First-principles data

RhCeAsN [P4/nmm, tetragonal]
functional: r2SCAN meta-GGA
unscreened Drude plasma frequency ħω_p: 2.49 eV
minimum unscreened plasma energy over polarizations: 0.75 eV
lowest bulk plasmon energy: 15.11 eV
percentage of solar radiation absorbed by an opaque slab: 54 %
luminous transmittance T_lum for a 10 nm thin film: 28 %
width of the hyperbolic region: 0.02 eV